| formula | system | theory | remark | result |
|---|---|---|---|---|
| the gas-phase reaction Rh(hfac)(C2H4)2 + NH3 → Rh(NH2)(C2H4)2 + Hhfac | hfac: hexafluoroacetylacetonato | ωB97M(2)//PBE0-D3(BJ) | not checked against measurements | ΔH_298K for the reaction 200.6 kJ mol⁻¹ |
| the Σ11 (441)/(-2-25)[1-10] asymmetric tilt grain boundary in diamond-cubic Si | - | r2SCAN meta-GGA | - | d_min(Si-Si) 2.29 angstrom |
| amorphous InGaZnO4 of low density (4.75 g/cm³) | Ga atom (neighbours O at 1.81, 1.81 and 1.89 Å; nearest metal Ga at 2.94 Å; 1.81 Å from the defect) with the most spin in its sphere at an O vacancy (charge +1; the missing O was bonded to 1 In and 2 Ga; nearest metals In at 1.8 Å, Ga at 1.8 Å, Ga at 2.8 Å, Ga at 3.2 Å and Zn at 3.6 Å) | LAK on r2SCAN geometries | a learned potential made the glass; this form is never the stable one in HSE06 | integrated s spin density within the atom's PAW sphere 0.065 electrons; spin-up minus spin-down p occupancy of the atom's PAW sphere 0.085 electrons; net spin of d character in the atom's projector augmented-wave sphere 0.010 electrons |
| bare Ru(0001) versus amorphous Si3N4 with 4.3 NH2 and 4.3 NH per nm² | initial uptake of bis(ethylcyclopentadienyl)ruthenium after the inhibitor benzotriazole (100 Pa; a layer with a one-molecule gap in each cell wherever it stays), precursor at 10 Pa | transition-state theory on optB88-vdW//r2SCAN+rVV10 (no better than guessing on published processes) | r2SCAN+rVV10 missed its lab check on sticking probabilities; first steps on ideal surfaces, not a film's selectivity; one patch of a glass that a learned potential made; the limits are for a further step that takes 1 s or no time; the slab has a lower form; this approach missed its lab check on selectivity; uptake on Ru(0001) may be too high | lower bound on the base-10 logarithm of the uptake rate on Ru(0001) relative to Si3N4 at 150 °C 0.0; upper bound for the uptake rate on Ru(0001) relative to that on Si3N4, as log10, at 150 °C 22.7 |